[DFT (r2SCAN)] amorphous 1:4:1 indium-gallium-zinc oxide, O atom (bonded to 2 Ga; 2.91 Å from the defect) at an O vacancy (charge 0; the missing O was bonded to 2 Ga and 1 Zn; nearest metals Ga at 1.5 Å, Ga at 1.6 Å, Zn at 2.7 Å, Ga at 3.0 Å and Ga at 3.5 Å) (remark: such values missed their lab check; a learned potential made the glass): ¹⁷O quadrupole coupling C_Q (eQV_zz/h) = -4.92 MHz, asymmetry parameter η of the electric field gradient tensor = 0.70
[LAK on r²SCAN geometries] amorphous 2:1:3 indium-gallium-zinc oxide, O atom (bonded to 1 In, 1 Ga and 2 Zn; 3.87 Å from the defect) at interstitial H (charge -1; as a hydroxyl; nearest metals Zn at 2.4 Å, Ga at 2.4 Å, In at 2.6 Å, In at 2.8 Å and Zn at 3.0 Å) (remark: such values missed their lab check; a learned potential made the glass; metals trap two of the electrons, and in HSE06 such forms are almost never as stable as charge +1): ¹⁷O quadrupole coupling C_Q (eQV_zz/h) = -2.03 MHz
[DFT (r2SCAN)] In-Ga-O in the amorphous phase (In:Ga at. ratio 2:1), O atom (bonded to 3 In; 3.38 Å from the defect) at interstitial H (charge -1; as H on metal; nearest metals Ga at 1.6 Å, In at 2.3 Å, In at 2.9 Å, In at 3.5 Å and In at 3.6 Å) (remark: such values missed their lab check; a learned potential made the glass; usually not the lowest form at this charge; includes a lasting rearrangement of the glass): ¹⁷O quadrupole coupling C_Q (eQV_zz/h) = 3.76 MHz, asymmetry parameter η of the electric field gradient tensor = 0.60
[LAK on r²SCAN geometries] In-Zn-O in the amorphous phase (In:Zn at. ratio 2:1), O atom (bonded to 3 In; to 4 In without the defect; 2.47 Å from the defect) at an O vacancy holding two H (charge +2; as one H on metal and a hydroxyl; the missing O was bonded to 4 In; nearest metals In at 2.1 Å, In at 2.3 Å, In at 2.3 Å, In at 2.7 Å and Zn at 3.7 Å) (remark: such values missed their lab check; a learned potential made the glass): ¹⁷O quadrupole coupling C_Q (eQV_zz/h) = 4.68 MHz
[LAK on r²SCAN geometries] Ga-Zn-O in the amorphous phase (Ga:Zn at. ratio 5:1), O atom (bonded to 3 Ga; 3.23 Å from the defect) at interstitial H (charge +1; as a hydroxyl; nearest metals Ga at 2.4 Å, Ga at 2.4 Å, Ga at 2.4 Å, Ga at 2.5 Å and Ga at 2.9 Å) (remark: such values missed their lab check; a learned potential made the glass): ¹⁷O quadrupole coupling C_Q (eQV_zz/h) = 5.37 MHz
[HSE06 on r²SCAN geometries] amorphous In-Zn oxide (In:Zn = 1:3), O atom (bonded to 2 In and 2 Zn at 1.99 to 2.43 Å), defect-free, quenched sample 5 (remark: such values missed their lab check; a learned potential made the glass): ¹⁷O quadrupole coupling C_Q (eQV_zz/h) = -2.09 MHz
[LAK on r²SCAN geometries] Ga-Zn-O in the amorphous phase (Ga:Zn at. ratio 1:1), O atom (bonded to 1 Ga and 3 Zn; 3.43 Å from the defect) at an O vacancy (charge 0; the missing O was bonded to 1 Ga and 2 Zn; nearest metals Ga at 1.5 Å, Zn at 1.6 Å, Zn at 1.7 Å, Zn at 3.5 Å and Zn at 3.6 Å) (remark: such values missed their lab check; a learned potential made the glass): ¹⁷O quadrupole coupling C_Q (eQV_zz/h) = -4.48 MHz
[DFT (r2SCAN)] amorphous In-Ga-Zn oxide (In:Ga:Zn = 3:1:1), O atom (bonded to 2 In and 1 Ga; 3.40 Å from the defect) at an O vacancy (charge +2; the missing O was bonded to 3 In; nearest metals In at 2.4 Å, In at 2.5 Å, In at 3.0 Å, Zn at 3.1 Å and In at 3.2 Å) (remark: such values missed their lab check; a learned potential made the glass): ¹⁷O quadrupole coupling C_Q (eQV_zz/h) = 5.49 MHz, asymmetry parameter η of the electric field gradient tensor = 0.29
[HSE06 on r²SCAN geometries] amorphous 10:1:1 indium-gallium-zinc oxide, O atom (bonded to 4 In; 2.50 Å from the defect) at an O vacancy (charge +2; the missing O was bonded to 4 In; nearest metals In at 2.1 Å, In at 2.2 Å, In at 2.5 Å, In at 2.7 Å and In at 3.0 Å) (remark: such values missed their lab check; a learned potential made the glass; includes a lasting rearrangement of the glass): ¹⁷O quadrupole coupling C_Q (eQV_zz/h) = -1.12 MHz
[HSE06 on r²SCAN geometries] In-Zn-O in the amorphous phase (In:Zn at. ratio 1:2), O atom (bonded to 2 In and 2 Zn; to 2 In and 3 Zn without the defect; 4.00 Å from the defect) at an O vacancy with one H 2.6 Å away (charge -1; as H on metal; the missing O was bonded to 2 In and 1 Zn; the metals nearest to the vacant site are Zn at 1.7 Å, In at 1.7 Å, In at 1.9 Å, In at 3.2 Å and Zn at 3.7 Å) (remark: such values missed their lab check; a learned potential made the glass; metals trap two of the electrons, and in HSE06 such forms are almost never as stable as charge +1): ¹⁷O quadrupole coupling C_Q (eQV_zz/h) = 2.29 MHz
[LAK on r²SCAN geometries] amorphous 5:1:3 indium-gallium-zinc oxide, O atom (bonded to 3 In and 1 Zn; 2.76 Å from the defect) at an O vacancy holding one H (charge -1; as H on metal; the missing O was bonded to 2 In and 2 Zn; nearest metals Zn at 1.7 Å, Zn at 2.0 Å, In at 2.3 Å, In at 2.4 Å and Ga at 3.5 Å) (remark: such values missed their lab check; a learned potential made the glass; it may ionize in a larger cell; metals trap two of the electrons, and in HSE06 such forms are almost never as stable as charge +1): ¹⁷O quadrupole coupling C_Q (eQV_zz/h) = 5.17 MHz
[LAK on r²SCAN geometries] amorphous 2:1:2 indium-gallium-zinc oxide, O atom (bonded to 3 In; 3.87 Å from the defect) at interstitial H (charge -1; as H on metal; nearest metals In at 1.8 Å, Zn at 1.9 Å, Ga at 2.7 Å, Zn at 2.8 Å and In at 3.6 Å) (remark: such values missed their lab check; a learned potential made the glass; usually not the lowest form at this charge; includes a lasting rearrangement of the glass): ¹⁷O quadrupole coupling C_Q (eQV_zz/h) = 3.99 MHz
[HSE06 on r²SCAN geometries] amorphous 3:2:1 indium-gallium-zinc oxide, O atom (bonded to 2 In and 2 Zn; 3.96 Å from the defect) at interstitial H (charge -1; as a hydroxyl; nearest metals Ga at 2.4 Å, Ga at 2.5 Å, In at 2.6 Å, In at 2.9 Å and Ga at 3.3 Å) (remark: such values missed their lab check; a learned potential made the glass; metals trap two of the electrons, and in HSE06 such forms are almost never as stable as charge +1; the sign means little, as η is near 1): ¹⁷O quadrupole coupling C_Q (eQV_zz/h) = 2.40 MHz
[HSE06 on r²SCAN geometries] amorphous In-Ga-Zn oxide (In:Ga:Zn = 1:1:2), O atom (bonded to 2 Ga and 1 Zn; 2.51 Å from the defect) at interstitial H (charge -1; as H on metal; nearest metals Zn at 1.7 Å, Ga at 1.7 Å, Zn at 2.6 Å, Ga at 3.2 Å and In at 3.3 Å) (remark: such values missed their lab check; a learned potential made the glass; usually not the lowest form at this charge; includes a lasting rearrangement of the glass): ¹⁷O quadrupole coupling C_Q (eQV_zz/h) = 5.55 MHz
[DFT (r2SCAN)] Ga-Zn-O in the amorphous phase (Ga:Zn at. ratio 1:5), O atom (bonded to 4 Zn; 3.03 Å from the defect) at an O vacancy holding one H (charge -1; as H on metal; the missing O was bonded to 4 Zn; nearest metals Zn at 1.9 Å, Zn at 2.0 Å, Zn at 2.1 Å, Zn at 2.2 Å and Zn at 3.4 Å) (remark: such values missed their lab check; a learned potential made the glass; it may ionize in a larger cell; metals trap two of the electrons, and in HSE06 such forms are almost never as stable as charge +1): ¹⁷O quadrupole coupling C_Q (eQV_zz/h) = 1.15 MHz, asymmetry parameter η of the electric field gradient tensor = 0.09
[LAK on r²SCAN geometries] In-Zn-O in the amorphous phase (In:Zn at. ratio 5:1), O atom (bonded to 3 In; 3.36 Å from the defect) at interstitial H (charge -1; as a hydroxyl; nearest metals In at 2.5 Å, In at 2.5 Å, In at 2.6 Å, In at 2.9 Å and In at 2.9 Å) (remark: such values missed their lab check; a learned potential made the glass; the structure isn't a minimum in HSE06; it may ionize in a larger cell; metals trap two of the electrons, and in HSE06 such forms are almost never as stable as charge +1; includes a lasting rearrangement of the glass): ¹⁷O quadrupole coupling C_Q (eQV_zz/h) = 5.06 MHz
[DFT (r2SCAN)] In-Ga-O in the amorphous phase (In:Ga at. ratio 3:1), O atom (bonded to 4 In at 2.06 to 2.27 Å), defect-free, quenched sample 5 (remark: such values missed their lab check; a learned potential made the glass): ¹⁷O quadrupole coupling C_Q (eQV_zz/h) = -1.61 MHz, asymmetry parameter η of the electric field gradient tensor = 0.70
[LAK on r²SCAN geometries] In-Ga-O in the amorphous phase (In:Ga at. ratio 1:5), O atom (bonded to 1 In and 3 Ga; 2.31 Å from the defect) at an O vacancy (charge +2; the missing O was bonded to 1 In and 2 Ga; nearest metals Ga at 2.1 Å, Ga at 2.3 Å, In at 2.4 Å, Ga at 3.1 Å and Ga at 3.2 Å) (remark: such values missed their lab check; a learned potential made the glass; includes a lasting rearrangement of the glass): ¹⁷O quadrupole coupling C_Q (eQV_zz/h) = 4.30 MHz
[LAK on r²SCAN geometries] amorphous 1:2:1 indium-gallium-zinc oxide, O atom (bonded to 1 In and 2 Ga; 2.92 Å from the defect) at an O vacancy with one H 3.5 Å away (charge -1; as H on metal; the missing O was bonded to 1 In and 2 Ga; the metals nearest to the vacant site are In at 1.5 Å, Ga at 1.7 Å, In at 2.6 Å, Ga at 2.9 Å and Ga at 3.2 Å) (remark: such values missed their lab check; a learned potential made the glass; metals trap two of the electrons, and in HSE06 such forms are almost never as stable as charge +1): ¹⁷O quadrupole coupling C_Q (eQV_zz/h) = 5.54 MHz
[HSE06 on r²SCAN geometries] amorphous In-Ga-Zn oxide (In:Ga:Zn = 5:1:6), O atom (bonded to 1 In and 3 Zn; 2.59 Å from the defect) at an O vacancy with one H 3.3 Å away (charge -1; as H on metal; the missing O was bonded to 2 In and 2 Zn; the metals nearest to the vacant site are In at 1.6 Å, Zn at 1.8 Å, Zn at 2.0 Å, Zn at 2.3 Å and Zn at 3.6 Å) (remark: such values missed their lab check; a learned potential made the glass; it may ionize in a larger cell; metals trap two of the electrons, and in HSE06 such forms are almost never as stable as charge +1): ¹⁷O quadrupole coupling C_Q (eQV_zz/h) = 2.51 MHz
[DFT (r2SCAN)] amorphous Ga2O3, O atom (bonded to 3 Ga at 1.83 to 2.00 Å) (the higher in coupling of 2 such), defect-free, quenched sample 7 (remark: such values missed their lab check; a learned potential made the glass): ¹⁷O quadrupole coupling C_Q (eQV_zz/h) = 5.02 MHz, asymmetry parameter η of the electric field gradient tensor = 0.38
[LAK on r²SCAN geometries] In-Zn-O in the amorphous phase (In:Zn at. ratio 1:5), O atom (bonded to 2 In and 2 Zn; 3.67 Å from the defect) at an O vacancy (charge 0; the missing O was bonded to 1 In and 3 Zn; nearest metals Zn at 1.7 Å, In at 1.8 Å, Zn at 2.1 Å, Zn at 2.2 Å and Zn at 3.2 Å) (remark: such values missed their lab check; a learned potential made the glass; includes a lasting rearrangement of the glass): ¹⁷O quadrupole coupling C_Q (eQV_zz/h) = 3.39 MHz
[LAK on r²SCAN geometries] a-InGaZnO₄ obtained at a quenching rate of 3 K ps⁻¹, O atom (bonded to 2 Ga and 1 Zn; to 2 Ga and 2 Zn without the defect; 2.65 Å from the defect) at an O vacancy with one H 2.1 Å away (charge -1; as H on metal; the missing O was bonded to 2 In, 1 Ga and 1 Zn; the metals nearest to the vacant site are In at 1.3 Å, In at 2.1 Å, Ga at 2.3 Å, Zn at 2.7 Å and Ga at 3.4 Å) (remark: such values missed their lab check; a learned potential made the glass; metals trap two of the electrons, and in HSE06 such forms are almost never as stable as charge +1): ¹⁷O quadrupole coupling C_Q (eQV_zz/h) = 4.48 MHz
[LAK on r²SCAN geometries] amorphous 2:3:1 indium-gallium-zinc oxide, O atom (bonded to 2 Ga and 1 Zn; 3.50 Å from the defect) at interstitial H (charge -1; as a hydroxyl; nearest metals Ga at 2.5 Å, In at 2.7 Å, Ga at 2.9 Å, In at 2.9 Å and Ga at 3.1 Å) (remark: such values missed their lab check; a learned potential made the glass; metals trap two of the electrons, and in HSE06 such forms are almost never as stable as charge +1): ¹⁷O quadrupole coupling C_Q (eQV_zz/h) = 5.89 MHz
[HSE06 on r²SCAN geometries] amorphous In2O3, O atom (bonded to 4 In; 3.41 Å from the defect) at interstitial H (charge -1; as a hydroxyl; nearest metals In at 2.6 Å, In at 2.7 Å, In at 2.7 Å, In at 2.9 Å and In at 3.5 Å) (remark: such values missed their lab check; a learned potential made the glass; it may ionize in a larger cell; metals trap two of the electrons, and in HSE06 such forms are almost never as stable as charge +1; includes a lasting rearrangement of the glass): ¹⁷O quadrupole coupling C_Q (eQV_zz/h) = -1.53 MHz
[DFT (r2SCAN)] In-Ga-O in the amorphous phase (In:Ga at. ratio 1:2), O atom (bonded to 3 Ga; 2.63 Å from the defect) at interstitial H (charge -1; as a hydroxyl; nearest metals Ga at 2.4 Å, Ga at 2.4 Å, Ga at 2.5 Å, In at 2.6 Å and Ga at 3.1 Å) (remark: such values missed their lab check; a learned potential made the glass; metals trap two of the electrons, and in HSE06 such forms are almost never as stable as charge +1; includes a lasting rearrangement of the glass): ¹⁷O quadrupole coupling C_Q (eQV_zz/h) = 5.52 MHz, asymmetry parameter η of the electric field gradient tensor = 0.56
[DFT (r2SCAN)] In-Zn-O in the amorphous phase (In:Zn at. ratio 1:1), O atom (bonded to 1 In and 3 Zn; 3.30 Å from the defect) at an O vacancy (charge +2; the missing O was bonded to 2 In and 2 Zn; nearest metals Zn at 2.1 Å, Zn at 2.2 Å, In at 2.3 Å, In at 2.8 Å and In at 3.3 Å) (remark: such values missed their lab check; a learned potential made the glass): ¹⁷O quadrupole coupling C_Q (eQV_zz/h) = 3.75 MHz, asymmetry parameter η of the electric field gradient tensor = 0.46
[DFT (r2SCAN)] amorphous In-Ga-Zn oxide (In:Ga:Zn = 2:1:1), O atom (bonded to 2 In, 1 Ga and 1 Zn; 3.32 Å from the defect) at an O vacancy holding one H (charge -1; as H on metal; the missing O was bonded to 1 In, 1 Ga and 1 Zn; nearest metals Zn at 1.5 Å, Ga at 1.8 Å, In at 2.0 Å, Ga at 2.7 Å and Zn at 3.5 Å) (remark: such values missed their lab check; a learned potential made the glass; the structure isn't a minimum in HSE06; it may ionize in a larger cell; metals trap two of the electrons, and in HSE06 such forms are almost never as stable as charge +1): ¹⁷O quadrupole coupling C_Q (eQV_zz/h) = 2.78 MHz, asymmetry parameter η of the electric field gradient tensor = 0.68
[DFT (r2SCAN)] Ga-Zn-O in the amorphous phase (Ga:Zn at. ratio 2:1), O atom (bonded to 3 Ga; 1.72 Å from the defect) at interstitial H (charge +1; as a hydroxyl; nearest metals Ga at 2.4 Å, Ga at 2.5 Å, Zn at 2.5 Å, Ga at 2.6 Å and Ga at 3.4 Å) (remark: such values missed their lab check; a learned potential made the glass; includes a lasting rearrangement of the glass): ¹⁷O quadrupole coupling C_Q (eQV_zz/h) = -4.99 MHz, asymmetry parameter η of the electric field gradient tensor = 0.80
[DFT (r2SCAN)] amorphous In-Ga oxide (In:Ga = 1:1), O atom (neighbours Ga at 1.92 Å (which has 5 O), In at 2.11 Å (5 O), In at 2.23 Å (6 O), In at 2.40 Å (4 O); 2.73 Å from the defect) at an O vacancy (charge 0; the missing O was bonded to 2 In and 1 Ga; nearest metals Ga at 1.6 Å, In at 2.0 Å, In at 2.3 Å, In at 3.6 Å and In at 3.7 Å) (remark: such values missed their lab check; a learned potential made the glass): ¹⁷O quadrupole coupling C_Q (eQV_zz/h) = -2.25 MHz, asymmetry parameter η of the electric field gradient tensor = 0.23